Calculations on Al$_3$GaN$_4$ (P$\bar{4}$3m, No. 215) (+5.4% shear strain between [001] and [110]) with WC (remark: doubtful: the result may have an error that comes from the set-up or the analysis) yield a CBM effective mass of 0.43 m₀.

Calculations on wurtzite-derived zinc silicon nitride (+1.5% uniaxial strain along [100], other dimensions held) with PBEsol yield a m$_h$* (harmonic average over directions) of 1.146 m₀, a ΔE vs. the undeformed cell of 2.573 meV per atom and a stress along the uniaxial loading direction (positive for tension) of 5.509 GPa.

With PBE, we obtain for stannite-type copper manganese tin selenide (+3.6% shear strain between [001] and [100]) a DOS within ~0.2 eV of E$_F$ of 0.194 states/eV per atom, a spin polarisation near the Fermi level of 7.99 % and a largest local magnetic moment (spin contribution) of 4.571 Bohr magnetons.

With PBE, we obtain for ScLa$_3$O$_6$ (R$\bar{3}$, No. 148) an a-axis lattice constant of 10.04 Å, a lattice parameter c of 11.51 Å, a mass per unit volume of 5.532 g/cm³, an average nearest-neighbour interatomic distance of 2.235 Å, a shortest La nearest-neighbour distance of 2.385 Å and a longest La bond length in the first coordination shell of 2.514 Å.

Calculations on Ba$_2$PCl (R$\bar{3}$m, No. 166) with PBEsol (remark: doubtful) yield a static dielectric constant of 16.9.

Calculations on Hf3CN2 (P21/m) (+2% biaxial strain in the (001) plane) with PBEsol yield a volume per atom of 11.9 Å^3/atom.

Calculations on BaAl2ZrO6 (R32) (at 8 GPa) with PBE yield a volume strain ε$_V$ of -4.516 %.

With optB88-vdW, we obtain for NbWSi$_2$ (Immm, No. 71) (on the lattice of TiNbSi2) a DOS within ~0.2 eV of E$_F$ of 0.592 states/eV per atom and a mean carrier speed at the Fermi energy of 6.784 10⁵ m/s.

With vdW-DF-cx, we obtain for Zn$_3$Mg$_2$O$_5$ (R3m, No. 160) (-2% uniaxial strain along [0001]) a m$_h$* (harmonic average over directions) of 0.802 m₀.

Calculations on Fe$_2$BiLaO$_6$ (R3, No. 146) (spins ferromagnetic) with r2SCAN yield a largest local magnetic moment (spin contribution) of 3.925 Bohr magnetons.

Calculations on NiCoTe$_2$ (P$\bar{3}$m1, No. 164) with PBEsol yield a DOS within ~0.2 eV of E$_F$ of 0.732 states/eV per atom and a mean carrier speed at the Fermi energy of 3.524 10⁵ m/s.

With rigid-ion Morse (force field), we obtain for ZrTiBa$_2$O$_6$ (P4/mmm, No. 123) (at 6 GPa) a volume per atom of 13.4 Å^3/atom.

With PBEsol, we obtain for LiInSe2 (P3m1) (remark: without LO-TO splitting) a highest-frequency Γ mode without LO–TO splitting of 400 cm^-1.

With PBEsol, we obtain for CuLi$_4$F$_5$ (I4/mmm, No. 139) a bulk modulus of 64 GPa.

Calculations on NbCrMo (P3m1) (on the lattice of NbWMo) with PBEsol yield an average nearest-neighbour interatomic distance of 2.744 Å and a Cr-site bond length averaged over the 8 nearest neighbours of 2.751 Å.

With PET-OMAD-S (machine-learned potential), we obtain for LiPbAlP2 (Pmmm) (remark: doubtful: it relaxed to a cell whose proportions differ from the given one's by over 8%; without LO-TO splitting) a highest-frequency Γ mode without LO–TO splitting of 451 cm^-1.

Calculations on GaB5N3Sb3 (C2) with PBE+D3(BJ) yield an a-axis lattice constant of 8.862 Å, a unit cell dimension b of 5.068 Å, a lattice parameter c of 9.898 Å, a mass per unit volume of 4.029 g/cm³, an average nearest-neighbour interatomic distance of 1.701 Å and a β (conventional cell) of 100.1 deg.

With LDA, we obtain for V$_3$As$_2$Se$_3$ (P$\bar{6}$2m, No. 189) (+1.5% shear strain between [0001] and [1-100]) (remark: not the ground state) a DOS within ~0.2 eV of E$_F$ of 0.830 states/eV per atom, a spin polarisation near the Fermi level of 40.85 % and a largest local magnetic moment (spin contribution) of 1.183 Bohr magnetons.

Calculations on rock-salt zinc oxide (Fm$\bar{3}$m, No. 225) with LDA yield a formation energy per atom of -1.53 eV atom⁻¹. Experimentally, ZnO (zincite, P63mc) has a formation enthalpy of -83.7 kcal/mol (298 K).

Calculations on SiGe (P6$_3$mc, No. 186) (+4.5% shear strain between [11-20] and [1-100]) with GFN1-xTB (tight binding) yield a ΔE vs. the undeformed cell of 5.641 meV per atom and a shear stress of 1.776 GPa.

With PBE+U, we obtain for Cr$_8$K$_5$O$_{16}$ (P$\bar{1}$, No. 2) a volume per atom of 13.7 Å^3/atom.

Calculations on Li$_2$IBr (P4/mmm, No. 123) with RPBE (remark: doubtful) yield a m$_h$* (harmonic average over directions) of 1.031 m₀.

With revTPSS, we obtain for cubic lead zirconate a computed minimum direct band gap of 2.389 eV.

Calculations on HfZrPb$_2$O$_6$ (P4mm, No. 99) with PBEsol yield a computed bandgap of 2.14 eV.